formula & symmetry & case & method & distance from the Cu atom to its nearest neighbour, O (charge +3) [Å] & displacement of the Cu atom from the lattice site (charge +3) [Å] & distance from the Cu atom to its nearest neighbour, O (charge +1) [Å] & displacement of the Cu atom from the lattice site (charge +1) [Å] & distance from the Cu atom to its nearest neighbour, O (charge 0) [Å] & displacement of the Cu atom from the lattice site (charge 0) [Å] \\
\hline
ordered Mg₀.₅Zn₀.₅O & Pmc2₁ & substitutional Cu on the Mg site (Cu(Mg)), an ordered alloy & DD-RSH-CAM & 1.81 & 0.81 & 1.85 & 0.03 & 1.90 & 0.05 \\